Computed values

We ran DFT (r2SCAN) on Zn$_3$NbHf$_4$ (P4/mmm) and found that its imaginary dielectric function ε$_2$ (interband only) at 0.5 eV is 48, its imaginary dielectric function ε$_2$ (interband only) at 0.75 eV is 36, its imaginary dielectric function ε$_2$ (interband only) at 1 eV is 28, its imaginary dielectric function ε$_2$ (interband only) at 1.25 eV is 30, its imaginary dielectric function ε$_2$ (interband only) at 1.5 eV is 22 and its imaginary dielectric function ε$_2$ (interband only) at 2 eV is 22.